TiZrLi4Si2O10 (P4mm), +1.2% biaxial strain parallel to (001) by LAK -> hole mass (harmonic mean over directions) 1.593 m_e, energy relative to the unstrained cell 1.851 meV/atom, mean in-plane stress, positive in tension 2.502 GPa
InScO3 (R32) by DFT-PBEsol -> formation energy -2.6 eV/atom
TaHf3S3Se5, ultrathin sheet, in-plane ε_xx = ε_yy = +0.5% by DFT-r2SCAN -> density of states within about 0.2 eV of the Fermi level 0.281 states/eV per atom
2H-copper(I) gallium oxide by PBE+D3(BJ) -> energy relative to the P3m1 structure -302.3 meV/atom